compound & symmetry & system & method & remark & surface energy [J/m²] \\
\hline
tetrapalladium sulfide (Pd₄S) & P-42₁c & (001) face, 11.1 Å thick & rev-vdW-DF2 & doubtful: it includes the strain energy of another functional's geometry & 1.57 \\
B20 chromium monosilicide & - & (001) face, 6.8 Å thick & DFT (LDA) & doubtful: it includes the strain energy of another functional's geometry & 2.53 \\
InGa3As4 & Cm & (010) surface, 8.3 Å film & PET-MAD-S 1.6 (machine-learned potential) & - & 0.54 \\
ordered Ga₀.₅Al₀.₅P & P3m1 & (11-20) face, 11.5 Å thick & DFT (PBEsol) & - & 0.84 \\
SnGeSSe & R3m & (11-20) surface, 4.0 Å film & DFT (PBEsol) & - & 0.22 \\
Ru3Ga & P63/mmc & (0001) surface, 4.4 Å film & DFT (LDA) & doubtful: it includes the strain energy of another functional's geometry & 2.14 \\
VTaF & Cm & (010) face, 4.6 Å thick & DFT (PBEsol) & doubtful: it includes the strain energy of another functional's geometry & 1.78 \\
ordered Cd₀.₂₅Zn₀.₇₅S & P3m1 & (11-20) face, 7.8 Å thick & PET-OMat-S+D3(BJ) (machine-learned potential) & - & 0.57 \\
w-aluminum nitride & - & (10-10) face, 5.4 Å thick & PBE+D3 & doubtful: it includes the strain energy of another functional's geometry & 2.30 \\
D019 GaTi₃ & - & (0001) face, 6.9 Å thick & DFT (LDA) & doubtful: it includes the strain energy of another functional's geometry & 2.27 \\
alpha-gallium nitride & - & (10-10) face, 13.8 Å thick & DFT (PBEsol) & - & 1.78 \\
anti-CdI2-type silver subfluoride & - & (11-20) face, 7.6 Å thick & DFT (PBE) & - & 0.58 \\